Calculated properties

| compound | symmetry | functional | result |
|---|---|---|---|
| PbMgC₂O₆ | R3̄ | r2SCAN | mh (∥ ab) 3.3 m₀; hole eff. mass (c direction) 13 m₀ |
| NpNdBaO₆ | P3̄1c | r2SCAN | mh (∥ ab) 9.7 m₀; hole eff. mass (c direction) 2.3 m₀ |
| Mg₁₄CuCaO₁₆ | Pmmm | r2SCAN | m*h,a 1.5 m₀; hole eff. mass (c direction) 7.9 m₀; mh* along b 21 m₀ |
| Rb2CdSnTe4 | I-42m | r2SCAN+rVV10 | mh (∥ ab) 0.81 m₀; hole eff. mass (c direction) 1.1 m₀ |
| Ba₅As₂OSe | Cmc2₁ | r2SCAN+rVV10 | m*h,a 0.22 m₀; hole eff. mass (c direction) 0.89 m₀; mh* along b 1.5 m₀ |
| KTcH2F8 | P-1 | r2SCAN+rVV10 | hole eff. mass (6° from a) 48 m₀ |
| Be₃Na₄O₅ | C2/c | r2SCAN | hole effective mass mh* at 3° to the [101] axis 3.5 m₀; hole effective mass mh* at 6° to the [101̄] axis 9.0 m₀; mh* along b 9.2 m₀ |
| magnesium bisulfate (Mg(HSO₄)₂) | P2₁/c | r2SCAN | hole eff. mass (6° from a) 2.9 m₀; mh* along b 3.3 m₀; effective hole mass along a direction tilted 6° from the normal to the a–b plane 9.5 m₀ |